DFT results

Formula, System, Method, Remark, "Effective formation energy E_f,eff at T = 300 °C, referenced to the stoichiometric bulk [eV]"
adatom of aluminum on the Al-terminated (110) facet of the C2/m phase of CuAl, "ideally cleaved surface, lowest-energy termination, cell angle β = 125°", GGA-PBEsol, not checked against measurements; this ideal face wouldn't be stable in equilibrium, -0.13